With HSE06, we obtain for Ga substituting for Al in ScNiAl (space group P31m) (1 in 9) an electronic DOS in a window of about ±0.4 eV centered on the Fermi energy of 0.518 states/eV per atom.

With PBEsol, we obtain for Te at the Se position (TeSe) (next to 1 Ca and 5 La) in CaLa4Se5 (space group I4/m) (1 in every 15 substituted) an electronic DOS in a window of about ±0.4 eV centered on the Fermi energy of 0.518 states/eV per atom.

With HSE06, we obtain for a neutral missing Cu atom (VCu) in As2CuPtSr (space group P4/nmm) (30-atom supercell) an electronic DOS in a window of about ±0.4 eV centered on the Fermi energy of 0.264 states/eV per atom.

With WC, we obtain for ordered Sn0.75Si0.75Ge0.5C (space group Cm) an electronic DOS in a window of about ±0.4 eV centered on the Fermi energy of 0.137 states/eV per atom.

Calculations on Hf at the Ta position (HfTa) in Al2Ru3Ta (space group P4/mmm) (1 in every 4 substituted) with PBEsol yield an electronic DOS in a window of about ±0.4 eV centered on the Fermi energy of 0.472 states/eV per atom.

Calculations on Li at the Ti position (LiTi) in CsCl-type RuTi (1 in every 16 substituted) with r2SCAN yield an electronic DOS in a window of about ±0.4 eV centered on the Fermi energy of 0.302 states/eV per atom.

With PBEsol, we obtain for B at the C position (BC) (site 1 of 3) in C5OZr6 (space group C2/m) (1 in every 20 substituted) an electronic DOS in a window of about ±0.4 eV centered on the Fermi energy of 0.218 states/eV per atom.

Calculations on the neutral Mo self-interstitial (Mo_i) in MoS2TaTe2 (space group Pm) (24-atom supercell) with rVV10 (remark: doubtful: the cells may differ in a second way, such as a distortion that only some of them made, so their differences needn't come from the stated change) yield an electronic DOS in a window of about ±0.4 eV centered on the Fermi energy of 0.443 states/eV per atom.

With r2SCAN, we obtain for Pd substituting for Cu in Sc4IrCu2Al (space group R-3m) (1 in 8) an electronic DOS in a window of about ±0.4 eV centered on the Fermi energy of 0.562 states/eV per atom.

With HSE06, we obtain for Sn at the vanadium position (Sn_V) in rutile vanadium(IV) oxide (1 in every 8 substituted) an electronic DOS in a window of about ±0.4 eV centered on the Fermi energy of 0.003 states/eV per atom, a total spin moment m_s of the cell of 7 μB and a maximum spin magnetic moment on a single atom of 0.950 μB.

Calculations on Fe3Ti2Zr (space group P4/mmm) with HSE06 (remark: doubtful) yield an electronic DOS in a window of about ±0.4 eV centered on the Fermi energy of 0.164 states/eV per atom.

With r2SCAN, we obtain for a neutral Ru-on-Al antisite (RuAl) (8-fold site) in Al4PtRu3 (space group R-3m) (32-atom supercell) an electronic DOS in a window of about ±0.4 eV centered on the Fermi energy of 0.431 states/eV per atom.

Calculations on a neutral Ti-on-Ag antisite (TiAg) in AgAl2Ti (space group P4/mmm) (32-atom supercell) with HSE06 yield an electronic DOS in a window of about ±0.4 eV centered on the Fermi energy of 0.406 states/eV per atom.

Calculations on a neutral missing Ti atom (VTi) (next to 6 Ge) in Ge2SiTi3 (space group P6_3/mmc) (36-atom supercell) with LDA yield an electronic DOS in a window of about ±0.4 eV centered on the Fermi energy of 0.501 states/eV per atom.

Calculations on AgGe2Hf (space group P4/nmm) with HSE06 yield an electronic DOS in a window of about ±0.4 eV centered on the Fermi energy of 0.324 states/eV per atom.

With PBEsol, we obtain for Zr substituting for U in USi3 (space group Pm-3m) (1 in 8) an electronic DOS in a window of about ±0.4 eV centered on the Fermi energy of 0.781 states/eV per atom.

Calculations on Rh substituting for Co (site 1 of 3) in UCo3 (space group C2/m) (1 in 27) with rVV10 yield an electronic DOS in a window of about ±0.4 eV centered on the Fermi energy of 1.658 states/eV per atom.

With r2SCAN+rVV10, we obtain for As at the Al position (As_Al) in AlV3 (space group Pm-3n) (1 in every 8 substituted) an electronic DOS in a window of about ±0.4 eV centered on the Fermi energy of 1.205 states/eV per atom, a spin polarization near the Fermi level of -14.22 %, a total spin moment m_s of the cell of 11.55 μB and a maximum spin magnetic moment on a single atom of 0.418 μB.

Calculations on neutral B in an interstitial position (B_i) in CuSr (space group Pnma) (32-atom supercell) with PBEsol yield an electronic DOS in a window of about ±0.4 eV centered on the Fermi energy of 0.571 states/eV per atom.

Calculations on a neutral Sb vacancy in Zr6BiSb (space group Pm-3) (32-atom cell) with MVS yield an electronic DOS in a window of about ±0.4 eV centered on the Fermi energy of 1.214 states/eV per atom.

Calculations on a neutral Ga interstitial in Ga6Al2N5P3 (space group Cm) (32-atom cell) with r2SCAN yield an electronic DOS in a window of about ±0.4 eV centered on the Fermi energy of 0.126 states/eV per atom.

With TM, we obtain for Sc2HfIr9 (space group P4/mmm) an electronic DOS in a window of about ±0.4 eV centered on the Fermi energy of 0.885 states/eV per atom.

Calculations on a neutral missing In atom (VIn) in CFeInNi2 (space group P4/mmm) (30-atom supercell) with r2SCAN (remark: not the ground state) yield an electronic DOS in a window of about ±0.4 eV centered on the Fermi energy of 0.611 states/eV per atom and a spin polarization near the Fermi level of -7.54 %.

With r2SCAN, we obtain for a neutral Cl-on-Br antisite (ClBr) (site 2 of 2) in Br5ClCs2Ir (space group I4mm) (36-atom supercell) (remark: doubtful: the cells may be in different spin or electronic states, so their differences needn't come from the stated change) an electronic DOS in a window of about ±0.4 eV centered on the Fermi energy of 0.516 states/eV per atom.

With OFR2, we obtain for Ag7AlAu3 (space group P3) an electronic DOS in a window of about ±0.4 eV centered on the Fermi energy of 0.287 states/eV per atom.

Calculations on Zn at the Nb position (ZnNb) in niobium(II) oxide (space group Pm-3m) (1 in every 12 substituted) with r2SCAN yield an electronic DOS in a window of about ±0.4 eV centered on the Fermi energy of 0.334 states/eV per atom.

Calculations on Re at the Mo position (Re_Mo) (next to 2 Mo and 6 V) in Mo4V3 (space group R-3) (1 in every 16 substituted) with MS1 yield an electronic DOS in a window of about ±0.4 eV centered on the Fermi energy of 0.667 states/eV per atom.

Calculations on Au3Cr3Pt2 (space group Cmmm) with PBEsol (remark: not the ground state; doubtful: it relaxed to a cell whose proportions differ from the given one's by over 8%) yield an electronic DOS in a window of about ±0.4 eV centered on the Fermi energy of 1.023 states/eV per atom, a spin polarization near the Fermi level of 48.43 %, an isotropic shear modulus μ (Hill approximation) of 55.66 GPa, a Young's modulus (Voigt–Reuss–Hill average) of 149.5 GPa, a maximum zone-centre phonon frequency ω_max of the modelled cell of 244.4 cm^-1 and a maximum spin magnetic moment on a single atom of 3.399 μB.

With PBEsol, we obtain for a neutral missing Ti atom (VTi) (site 1 of 3) in Ru4Ti5Zn (space group P4/mmm) (40-atom supercell) an electronic DOS in a window of about ±0.4 eV centered on the Fermi energy of 0.469 states/eV per atom.

Calculations on Fe substituting for Pt in PtCu3 (space group Pm-3m) (1 in 8) with r2SCAN yield an electronic DOS in a window of about ±0.4 eV centered on the Fermi energy of 0.439 states/eV per atom, a spin polarization near the Fermi level of -24.41 %, a total spin moment m_s of the cell of 3.571 μB and a maximum spin magnetic moment on a single atom of 3.272 μB.

Calculations on Co substituting for Ru in RuIr3 (space group P63/mmc) (1 in 6) with HSE12s yield an electronic DOS in a window of about ±0.4 eV centered on the Fermi energy of 0.780 states/eV per atom, a spin polarization near the Fermi level of 20.37 %, a total spin moment m_s of the cell of 2.64 μB and a maximum spin magnetic moment on a single atom of 2.629 μB.

With r2SCAN, we obtain for the neutral La self-interstitial (La_i) in La2SnZn5 (space group P2_1/m) (32-atom supercell) an electronic DOS in a window of about ±0.4 eV centered on the Fermi energy of 0.418 states/eV per atom.